DFT results

With r2SCAN meta-GGA, we obtain for VMnFe<sub>2</sub> (space group P4/mmm, no. 123) a principal component of the electric field gradient at the vanadium site of 2.30 ×10²¹ V/m², an EFG asymmetry parameter η at the V site of 0.00, an abs(C<sub>Q</sub>) for V of 2.90 MHz, a V NQR frequency ν<sub>NQR</sub> (highest line) of 0.621 MHz, a principal component of the electric field gradient at the manganese site of -1.25 ×10²¹ V/m² and an EFG asymmetry parameter η at the Mn site of 0.00.
Calculations on Sr<sub>3</sub>LaMn<sub>2</sub>Ti<sub>2</sub>O<sub>12</sub> (space group P1, no. 1) with r²SCAN+U yield a principal component of the electric field gradient at the lanthanum site of 5.47 ×10²¹ V/m², an EFG asymmetry parameter η at the La site of 0.78, an abs(C<sub>Q</sub>) for La of 27.2 MHz and a La NQR frequency ν<sub>NQR</sub> (highest line) of 5.46 MHz.